When MgRh2Al (Fm-3m) is calculated with PBEsol+DMFT, the highest long-lived on-site d-electron moment in the paramagnetic (PM) phase is 0.027 μ_B, the largest instantaneous d-shell magnetic moment is 1.069 μ_B and the ratio of the quasiparticle effective mass to the band mass is 1.093. We ran PBEsol+DMFT on half-Heusler ZrPdSn (+1% (111) biaxial strain) and found that its highest long-lived on-site d-electron moment in the paramagnetic (PM) phase is 0.000 μ_B and its largest instantaneous d-shell magnetic moment is 0.804 μ_B. We ran PBEsol+DMFT on SrMn2C2 (I4/mmm) and found that its highest long-lived on-site d-electron moment in the paramagnetic (PM) phase is 0.974 μ_B, its largest instantaneous d-shell magnetic moment is 2.122 μ_B and its ratio of the quasiparticle effective mass to the band mass is 2.066. We ran PBEsol+DMFT on VRuPt2 (P4/mmm) and found that its highest long-lived on-site d-electron moment in the paramagnetic (PM) phase is 0.450 μ_B, its largest instantaneous d-shell magnetic moment is 1.900 μ_B and its ratio of the quasiparticle effective mass to the band mass is 1.328. When V2W (P-3m1) is calculated with PBEsol+DMFT, the highest long-lived on-site d-electron moment in the paramagnetic (PM) phase is 0.266 μ_B, the largest instantaneous d-shell magnetic moment is 1.864 μ_B and the ratio of the quasiparticle effective mass to the band mass is 1.268. We ran PBEsol+DMFT on VW2CN2 (C2) (P = 5 GPa) and found that its highest long-lived on-site d-electron moment in the paramagnetic (PM) phase is 0.118 μ_B, its largest instantaneous d-shell magnetic moment is 1.699 μ_B and its ratio of the quasiparticle effective mass to the band mass is 1.126. When RuAl3 (Cmcm) is calculated with PBEsol+DMFT, the highest long-lived on-site d-electron moment in the paramagnetic (PM) phase is 0.045 μ_B, the largest instantaneous d-shell magnetic moment is 1.362 μ_B and the ratio of the quasiparticle effective mass to the band mass is 1.057. We ran PBEsol+DMFT on BaSrCu3O5 (Amm2) (-2% (001) biaxial strain) and found that its highest long-lived on-site d-electron moment in the paramagnetic (PM) phase is 0.341 μ_B, its largest instantaneous d-shell magnetic moment is 0.906 μ_B and its ratio of the quasiparticle effective mass to the band mass is 2.801. We ran PBEsol+DMFT on Fe6SnPb5 (Imm2) and found that its highest long-lived on-site d-electron moment in the paramagnetic (PM) phase is 1.997 μ_B, its largest instantaneous d-shell magnetic moment is 2.424 μ_B and its ratio of the quasiparticle effective mass to the band mass is 5.333. When Ni3IrCo4 (C222) is calculated with PBEsol+DMFT, the highest long-lived on-site d-electron moment in the paramagnetic (PM) phase is 1.093 μ_B, the largest instantaneous d-shell magnetic moment is 1.716 μ_B and the ratio of the quasiparticle effective mass to the band mass is 2.410. When MnAlSn (Pnma) (+1.6% (001) biaxial strain) is calculated with PBEsol+DMFT, the highest long-lived on-site d-electron moment in the paramagnetic (PM) phase is 0.825 μ_B and the largest instantaneous d-shell magnetic moment is 2.083 μ_B. We ran PBEsol+DMFT on HRhTe2 (Pmn2_1) and found that its highest long-lived on-site d-electron moment in the paramagnetic (PM) phase is 0.038 μ_B, its largest instantaneous d-shell magnetic moment is 1.101 μ_B and its ratio of the quasiparticle effective mass to the band mass is 1.041.